Relaxed structures from a DFT study of interstitial H in amorphous Sn-Zn oxide (Sn:Zn = 1:1)

They can include metastable forms and reference structures, such as a clean host or a free molecule. Learned potentials proposed many of the starting structures, and made any amorphous part.

A periodic cell (HO93Sn31Zn31, charge -1), relaxed in r2SCAN:
156
Lattice="12.5243 0 0 0 12.5243 0 0 0 12.5243" pbc="T T T"
O 8.753 8.008 0.048
Sn 5.952 1.787 0.123
Zn 4.879 5.553 0.082
O 1.02 6.943 0.097
Sn 4.243 8.742 0.136
O 7.795 3.037 0.174
Zn 1.19 10.3 0.177
O 6.227 8.852 0.347
Zn 8.34 11.491 0.323
O 0.738 12.184 0.311
O 3.882 1.36 0.359
O 9.817 0.32 0.552
O 1.44 2.24 0.977
Zn 2.365 0.385 1.106
Sn 3.217 3.186 1.127
O 10.976 7.333 1.099
O 5.222 3.711 1.2
O 3.999 6.996 1.176
O 12.356 4.855 1.543
Zn 2.013 6.269 1.543
Zn 11.794 8.917 1.79
Sn 12.326 2.963 1.893
Zn 8.488 3.775 1.895
O 10.234 2.699 2.044
Sn 9.152 7.33 2.013
O 6.338 1.531 2.094
O 4.309 9.566 2.131
O 0.854 9.896 2.071
O 7.878 10.836 2.118
Zn 6.422 9.49 2.177
O 2.523 4.598 2.354
O 9.284 5.434 2.413
Sn 10.21 0.737 2.456
O 7.289 7.758 2.735
O 10.882 11.353 2.668
O 12.181 1.028 2.768
O 10.072 8.907 2.833
O 2.359 12.014 2.839
Zn 6.834 12.474 2.963
O 3.665 2.343 3.142
Zn 4.04 7.613 3.062
O 2.115 7.334 3.175
Sn 0.376 11.523 3.16
Sn 5.674 3.143 3.275
O 8.669 0.327 3.618
O 7.538 3.829 3.599
Sn 9.237 10.496 3.654
Sn 3.741 10.829 3.703
O 0.445 3.312 3.837
O 5.704 11.157 3.798
Sn 2.604 3.835 4.225
O 4.563 4.515 4.358
Zn 8.893 5.068 4.37
O 0.089 9.874 4.525
O 5.143 7.499 4.612
O 9.118 7.045 4.679
O 12.094 7.008 4.736
Sn 1.23 8.192 4.665
Zn 12.432 5.011 4.797
Sn 7.159 7.703 4.767
O 2.974 9.377 4.802
O 7.83 9.603 4.811
O 5.872 1.955 4.907
Zn 4.104 1.299 5.128
Zn 12.285 1.805 5.08
O 0.284 12.388 5.093
O 1.782 5.262 5.312
O 10.008 11.417 5.283
O 3.609 12.023 5.373
Zn 9.032 0.605 5.583
Zn 6.491 10.799 5.608
O 10.588 4.956 5.672
O 10.362 1.926 5.779
O 2.663 2.449 5.771
Zn 5.055 5.572 5.86
O 7 6.045 5.916
Sn 10.591 7.134 6.088
Sn 11.71 10.813 6.101
Zn 3.987 8.323 6.209
O 7.313 12.482 6.203
Zn 1.985 11.998 6.286
Zn 6.79 2.701 6.373
O 10.643 9.117 6.523
O 0.101 3.095 6.586
O 1.795 7.829 6.571
O 5.668 9.312 6.598
Sn 10.67 3.455 7.12
Zn 2.065 5.905 7.107
O 3.98 6.528 7.227
O 0.919 10.542 7.168
O 8.537 3.647 7.273
O 5.827 4.224 7.303
Sn 1.809 2.542 7.63
O 9.117 6.709 7.572
O 1.264 0.598 7.758
O 11.832 7.105 7.808
Sn 7.465 5.5 7.851
Zn 0.661 8.564 7.947
O 7.881 10.36 7.872
O 11.165 11.422 8.019
Zn 9.708 9.934 8.083
O 6.514 1.751 8.16
Sn 7.167 12.295 8.173
O 1.759 4.409 8.344
H 3.195 10.9 8.323
O 3.658 2.096 8.459
Sn 6.268 9.246 8.507
O 6.333 7.053 8.655
O 11.199 2.289 8.781
Zn 8.272 2.485 8.926
O 10.667 4.779 8.861
Sn 5.275 3.185 9.015
O 4.289 8.776 9.041
Sn 0.642 11.59 9.002
Zn 10.584 0.465 9.075
O 8.719 0.565 9.051
O 5.746 11.294 9.123
Sn 10.37 6.768 9.208
Sn 4.314 6.745 9.253
O 9.966 8.741 9.531
O 7.08 4.231 9.583
O 1.096 9.582 9.59
O 4.224 4.756 9.711
O 2.333 6.602 9.85
Sn 3.214 10.297 9.977
Zn 3.336 1.271 10.312
O 8.542 6.39 10.261
O 7.063 9.247 10.348
O 2.243 12.103 10.313
O 1.755 2.483 10.4
Sn 11.223 3.548 10.408
Sn 2.175 4.541 10.36
O 11.967 12.464 10.375
O 9.222 2.934 10.541
O 5.216 2.124 10.766
O 0.225 4.768 10.941
O 11.474 7.251 10.892
Zn 1.198 7.822 10.915
Zn 6.277 11.019 11.074
O 4.966 7.208 11.191
Sn 8.225 4.615 11.288
Sn 7.061 7.597 11.467
Sn 10.246 8.9 11.507
O 4.493 10.492 11.523
O 9.465 10.732 11.525
Zn 0.644 1.257 11.555
O 2.447 9.169 11.752
O 10.21 4.827 11.873
O 11.559 2.346 12.026
Zn 11.22 11.687 12.069
O 6.82 0.003 12.166
O 3.134 4.557 12.158
Zn 9.56 2.035 12.28
O 6.905 5.743 12.324
O 11.811 9.776 12.361
Sn 11.842 5.919 12.493

A periodic cell (HO93Sn31Zn31, charge -1), relaxed in HSE06:
156
Lattice="12.5243 0 0 0 12.5243 0 0 0 12.5243" pbc="T T T"
O 8.751 8.006 0.04
Sn 5.943 1.794 0.132
Zn 4.877 5.561 0.097
O 1.005 6.911 0.106
Sn 4.248 8.738 0.135
O 7.789 3.043 0.169
Zn 1.177 10.304 0.175
O 6.222 8.837 0.344
Zn 8.34 11.509 0.319
O 0.759 12.195 0.263
O 3.886 1.383 0.393
O 9.824 0.322 0.538
O 1.433 2.256 1.004
Zn 2.347 0.405 1.123
Sn 3.213 3.195 1.131
O 10.971 7.318 1.088
O 5.21 3.723 1.221
O 3.989 7.014 1.18
O 12.328 4.828 1.532
Zn 2.013 6.277 1.561
Zn 11.772 8.922 1.77
Zn 8.501 3.769 1.896
O 10.265 2.677 2.032
Sn 12.347 2.962 1.952
Sn 9.154 7.322 1.982
O 6.332 1.548 2.094
O 4.319 9.578 2.126
O 0.824 9.912 2.066
O 7.882 10.841 2.124
Zn 6.434 9.486 2.165
Sn 10.231 0.718 2.43
O 2.501 4.586 2.363
O 9.277 5.443 2.413
O 7.314 7.75 2.726
O 10.884 11.341 2.673
O 12.188 1.005 2.764
O 10.054 8.895 2.819
O 2.345 11.986 2.837
Zn 6.844 12.492 2.969
Zn 4.027 7.65 3.074
O 3.665 2.36 3.151
O 2.106 7.334 3.198
Sn 0.369 11.51 3.178
Sn 5.675 3.153 3.274
O 8.696 0.338 3.594
O 7.529 3.842 3.586
Sn 9.233 10.481 3.639
Sn 3.743 10.831 3.699
O 5.69 11.187 3.802
O 0.448 3.303 3.867
Sn 2.62 3.842 4.229
O 4.568 4.52 4.357
Zn 8.905 5.071 4.362
O 0.108 9.869 4.54
O 5.173 7.524 4.608
O 9.127 7.04 4.707
Sn 7.18 7.689 4.745
Sn 1.233 8.19 4.685
Zn 12.446 5.006 4.845
O 12.107 7.009 4.782
O 2.988 9.365 4.777
O 7.816 9.591 4.786
O 5.866 1.971 4.901
Zn 4.096 1.3 5.096
Zn 12.273 1.801 5.116
O 0.259 12.374 5.095
O 1.798 5.246 5.327
O 10.007 11.385 5.26
O 3.583 12.03 5.348
Zn 9.05 0.585 5.559
Zn 6.49 10.796 5.604
O 10.598 4.957 5.691
O 10.357 1.932 5.798
O 2.665 2.459 5.766
Zn 5.067 5.583 5.861
O 7.001 6.066 5.926
Sn 10.591 7.129 6.109
Sn 11.701 10.8 6.098
Zn 4.004 8.338 6.214
O 7.324 12.48 6.211
Zn 1.97 12.007 6.277
Zn 6.759 2.699 6.39
O 10.647 9.11 6.524
O 0.096 3.094 6.613
O 1.8 7.837 6.574
O 5.641 9.359 6.635
Sn 10.661 3.461 7.125
Zn 2.091 5.905 7.116
O 3.991 6.538 7.237
O 0.911 10.553 7.167
O 8.54 3.664 7.283
O 5.832 4.232 7.316
Sn 1.827 2.553 7.614
O 9.118 6.694 7.584
O 1.279 0.616 7.758
Sn 7.461 5.504 7.85
O 11.813 7.117 7.823
O 7.874 10.356 7.886
Zn 0.658 8.564 7.951
O 11.164 11.419 7.99
Zn 9.704 9.925 8.084
O 6.513 1.752 8.174
Sn 7.178 12.295 8.169
H 3.218 10.867 8.329
O 1.775 4.397 8.351
O 3.67 2.123 8.45
Sn 6.256 9.259 8.521
O 6.334 7.055 8.654
O 11.156 2.307 8.773
Zn 8.275 2.483 8.92
O 10.678 4.792 8.858
Zn 10.593 0.466 9.037
O 8.721 0.56 9.041
Sn 5.285 3.195 9.029
Sn 0.663 11.591 8.984
O 4.296 8.762 9.068
O 5.764 11.311 9.123
Sn 10.359 6.765 9.217
Sn 4.328 6.738 9.261
O 9.968 8.734 9.538
O 7.073 4.253 9.581
O 1.112 9.594 9.585
O 4.225 4.755 9.712
O 2.349 6.583 9.854
Sn 3.198 10.271 9.979
Zn 3.338 1.267 10.271
O 8.542 6.394 10.273
O 2.258 12.091 10.271
O 11.974 12.439 10.334
O 1.779 2.486 10.414
Sn 11.206 3.56 10.393
Sn 2.177 4.53 10.364
O 7.044 9.239 10.353
O 9.203 2.959 10.533
O 5.221 2.134 10.778
O 0.223 4.757 10.932
O 11.45 7.234 10.9
Zn 1.23 7.788 10.94
Zn 6.244 11.042 11.068
O 4.971 7.202 11.196
Sn 8.219 4.62 11.281
Zn 0.635 1.263 11.529
Sn 7.058 7.595 11.463
Sn 10.242 8.887 11.502
O 4.476 10.472 11.515
O 9.464 10.71 11.541
O 2.448 9.156 11.766
O 11.541 2.326 11.945
O 10.203 4.822 11.866
Zn 11.217 11.675 12.028
O 6.799 0.008 12.184
O 3.133 4.549 12.159
Zn 9.571 2.052 12.272
O 6.911 5.748 12.313
O 11.803 9.761 12.344
Sn 11.834 5.898 12.488

A periodic cell (HO93Sn31Zn31, charge -1), relaxed in r2SCAN:
156
Lattice="12.5243 0 0 0 12.5243 0 0 0 12.5243" pbc="T T T"
O 0.989 6.952 0.024
Zn 1.077 10.438 0.026
Zn 4.843 5.609 0.065
O 8.713 8.019 0.092
Sn 6.047 1.929 0.199
Sn 4.169 8.795 0.154
O 7.816 3.101 0.257
Zn 8.226 11.489 0.328
O 3.995 1.471 0.351
O 6.157 8.819 0.397
O 9.77 0.276 0.497
O 1.527 2.233 0.898
Zn 2.537 0.39 1.178
Sn 3.236 3.287 1.179
O 3.929 7.037 1.167
O 10.974 7.346 1.155
O 5.244 3.765 1.287
O 12.308 4.815 1.518
Zn 1.967 6.321 1.523
Zn 11.717 9.027 1.739
Sn 12.349 2.901 1.755
O 0.756 10.09 1.893
O 10.218 2.641 1.986
Zn 8.457 3.757 2.021
Sn 9.13 7.342 2.059
O 7.826 10.857 2.128
O 6.349 1.544 2.174
Zn 6.369 9.499 2.199
O 4.284 9.626 2.201
Sn 10.231 0.684 2.396
O 12.248 0.898 2.404
O 2.436 4.652 2.387
O 9.189 5.447 2.492
O 7.265 7.796 2.779
O 10.04 8.943 2.828
O 10.874 11.348 2.766
O 2.38 12.042 2.903
Zn 6.839 12.478 3.021
O 3.6 2.367 3.051
O 2.037 7.477 3.094
Zn 3.976 7.712 3.055
Sn 0.396 11.552 3.185
Sn 5.589 3.069 3.396
O 8.724 0.286 3.638
O 7.478 3.753 3.714
Sn 9.208 10.518 3.671
O 0.353 3.217 3.77
Sn 3.755 10.914 3.858
O 5.713 11.188 3.886
Sn 2.519 3.737 4.228
O 4.46 4.432 4.448
Zn 8.722 5.108 4.454
O 0.11 9.878 4.456
O 5.083 7.471 4.596
Zn 12.354 4.986 4.68
O 12.027 6.981 4.673
O 9.069 7.099 4.703
Sn 1.181 8.156 4.68
Sn 7.09 7.764 4.81
O 7.831 9.634 4.83
O 2.958 9.389 4.862
O 5.769 1.953 5.08
O 0.241 12.434 5.071
Zn 12.338 1.863 5.176
O 1.701 5.234 5.234
O 9.992 11.296 5.384
Zn 9.119 0.556 5.611
O 10.515 4.921 5.631
O 3.645 12.085 5.559
O 2.411 2.323 5.742
Zn 6.537 10.835 5.666
Zn 5.001 5.591 5.846
O 10.419 1.873 5.883
O 6.969 6.035 5.864
Zn 4.16 1.428 5.963
Sn 10.55 7.046 6.066
Sn 11.773 10.781 6.079
Zn 4.008 8.353 6.189
O 7.365 12.52 6.213
Zn 1.938 12.123 6.32
Zn 6.912 2.711 6.378
O 0.073 3.171 6.641
O 1.617 7.764 6.577
O 5.769 9.238 6.553
O 10.917 9.001 6.655
Zn 2.016 5.865 7.034
Sn 10.648 3.484 7.145
O 1.005 10.52 7.083
O 8.526 3.625 7.242
O 3.918 6.609 7.197
O 5.837 4.249 7.278
O 9.012 6.716 7.563
Sn 1.75 2.515 7.745
Sn 7.391 5.529 7.836
O 11.692 6.764 7.772
O 7.952 10.347 7.843
O 1.273 0.552 7.912
Zn 0.328 8.348 7.868
O 3.816 2.15 7.993
O 11.227 11.362 8.005
Zn 9.775 9.912 8.058
O 6.57 1.75 8.236
Sn 7.316 12.31 8.183
O 1.755 4.428 8.328
Sn 6.292 9.283 8.506
O 6.259 7.113 8.633
O 11.327 2.348 8.832
Zn 10.81 0.516 8.901
O 8.914 0.611 8.928
O 10.443 4.717 8.942
H 3.818 0.396 8.953
Zn 8.298 2.507 8.953
Sn 5.272 3.227 8.976
O 4.22 9.012 8.995
Sn 0.644 11.207 9.014
O 5.856 11.3 9.048
Sn 10.246 6.724 9.215
Sn 4.239 6.886 9.226
O 7.115 4.276 9.543
O 9.828 8.691 9.504
O 0.334 9.229 9.548
O 4.2 4.83 9.62
O 2.293 6.66 9.834
O 3.733 0.046 9.855
Sn 3.202 10.552 10.11
O 1.921 2.516 10.259
Sn 2.18 4.631 10.328
O 8.471 6.427 10.326
O 6.986 9.275 10.381
O 12.067 12.394 10.353
Sn 11.182 3.553 10.461
O 9.191 2.888 10.613
Zn 1.1 7.901 10.845
O 5.338 2.462 10.862
O 0.212 4.752 10.933
O 11.302 7.197 10.928
Zn 3.513 1.579 10.951
Zn 6.222 11.134 11.032
O 4.896 7.288 11.16
Sn 8.186 4.632 11.3
Zn 0.721 1.258 11.433
O 9.239 10.686 11.437
Sn 7.003 7.629 11.5
Sn 10.159 8.886 11.464
O 4.495 10.562 11.637
O 2.389 9.217 11.695
Zn 10.891 11.704 11.731
O 10.177 4.784 11.928
O 11.636 2.298 12.046
O 6.813 0.12 12.13
O 3.149 4.577 12.133
O 1.677 12.214 12.144
O 6.827 5.753 12.306
O 11.66 9.924 12.31
Zn 9.569 2.076 12.366
Sn 11.804 5.938 12.505

A periodic cell (HO93Sn31Zn31, charge -1), relaxed in HSE06:
156
Lattice="12.5243 0 0 0 12.5243 0 0 0 12.5243" pbc="T T T"
O 0.982 6.925 0.023
Zn 1.079 10.432 0.043
Zn 4.844 5.616 0.07
O 8.714 8.001 0.066
Sn 6.041 1.949 0.21
O 7.811 3.108 0.245
Sn 4.179 8.789 0.154
Zn 8.228 11.499 0.319
O 3.993 1.495 0.361
O 6.156 8.8 0.389
O 9.778 0.278 0.481
O 1.521 2.245 0.939
O 10.974 7.337 1.128
Zn 2.521 0.409 1.184
Sn 3.233 3.295 1.185
O 3.926 7.052 1.171
O 5.236 3.774 1.293
O 12.284 4.789 1.498
Zn 1.973 6.335 1.531
Zn 11.694 9.032 1.726
Sn 12.358 2.898 1.803
O 0.733 10.091 1.906
O 10.238 2.616 1.976
Zn 8.46 3.759 2.003
Sn 9.138 7.327 2.007
O 7.827 10.856 2.13
O 6.345 1.57 2.178
Zn 6.382 9.487 2.182
O 4.3 9.635 2.198
Sn 10.239 0.66 2.37
O 12.241 0.887 2.43
O 2.424 4.648 2.389
O 9.21 5.448 2.466
O 7.293 7.768 2.746
O 10.014 8.924 2.811
O 10.868 11.331 2.759
O 2.368 12.017 2.899
Zn 6.841 12.494 3.015
O 3.615 2.396 3.059
O 2.036 7.464 3.124
Zn 3.967 7.745 3.068
Sn 0.387 11.541 3.196
Sn 5.598 3.093 3.395
O 8.741 0.285 3.611
O 7.478 3.785 3.691
Sn 9.198 10.498 3.656
O 0.361 3.216 3.786
Sn 3.754 10.919 3.853
O 5.696 11.227 3.888
Sn 2.542 3.754 4.228
O 4.473 4.458 4.439
Zn 8.793 5.084 4.423
O 0.114 9.874 4.468
O 5.122 7.521 4.593
Zn 12.375 4.987 4.712
O 12.037 6.983 4.703
O 9.084 7.068 4.715
Sn 1.179 8.162 4.689
Sn 7.126 7.723 4.757
O 2.962 9.389 4.836
O 7.803 9.605 4.8
O 5.779 1.991 5.078
O 0.218 12.416 5.071
Zn 12.323 1.858 5.189
O 1.717 5.218 5.252
O 9.987 11.268 5.354
O 3.615 12.092 5.536
Zn 9.13 0.539 5.581
O 10.536 4.913 5.645
O 2.441 2.353 5.741
Zn 6.528 10.828 5.658
Zn 4.169 1.417 5.928
O 10.407 1.88 5.881
Zn 5.011 5.608 5.856
O 6.957 6.077 5.897
Sn 10.554 7.037 6.078
Sn 11.757 10.766 6.077
Zn 4.021 8.38 6.192
O 7.376 12.513 6.213
Zn 1.92 12.12 6.323
Zn 6.906 2.735 6.402
O 1.621 7.77 6.57
O 10.898 8.994 6.642
O 5.689 9.342 6.62
O 0.073 3.145 6.666
Zn 2.038 5.869 7.045
O 0.985 10.524 7.086
Sn 10.647 3.475 7.15
O 3.922 6.63 7.21
O 8.539 3.635 7.253
O 5.846 4.269 7.295
O 9.02 6.697 7.571
Sn 1.781 2.515 7.724
O 11.681 6.777 7.774
O 1.294 0.565 7.916
Sn 7.384 5.551 7.852
Zn 0.328 8.345 7.863
O 7.934 10.347 7.853
O 3.828 2.16 8.012
O 11.219 11.351 7.986
Zn 9.755 9.894 8.054
O 6.576 1.759 8.237
Sn 7.322 12.313 8.171
O 1.774 4.41 8.332
Sn 6.262 9.315 8.53
O 6.249 7.131 8.641
O 11.27 2.346 8.827
Zn 10.8 0.502 8.89
O 8.899 0.594 8.949
O 10.474 4.723 8.933
H 3.815 0.365 8.98
Zn 8.306 2.502 8.951
Sn 5.281 3.236 8.981
O 4.206 9.016 9.049
Sn 0.639 11.192 9.009
O 5.876 11.334 9.065
Sn 10.246 6.717 9.216
Sn 4.244 6.885 9.237
O 7.111 4.294 9.541
O 9.846 8.68 9.507
O 0.352 9.223 9.544
O 4.204 4.829 9.622
O 2.307 6.639 9.836
O 3.725 0.02 9.878
Sn 3.172 10.534 10.132
O 1.935 2.519 10.284
Sn 2.185 4.617 10.33
O 8.472 6.424 10.312
O 12.064 12.363 10.327
Sn 11.178 3.557 10.447
O 6.967 9.275 10.385
O 9.182 2.913 10.609
Zn 1.119 7.885 10.849
Zn 3.53 1.581 10.948
O 5.354 2.46 10.864
O 0.214 4.742 10.92
O 11.292 7.181 10.925
Zn 6.167 11.192 11.032
O 4.898 7.282 11.164
Sn 8.188 4.638 11.285
Zn 0.712 1.254 11.412
Sn 6.998 7.629 11.482
Sn 10.165 8.867 11.458
O 9.246 10.656 11.457
O 4.473 10.552 11.646
O 2.393 9.205 11.717
Zn 10.892 11.678 11.718
O 10.176 4.788 11.91
O 11.629 2.291 11.994
O 3.151 4.566 12.133
O 6.79 0.131 12.168
O 1.642 12.22 12.168
O 6.837 5.759 12.28
O 11.661 9.898 12.297
Zn 9.591 2.094 12.36
Sn 11.806 5.92 12.492
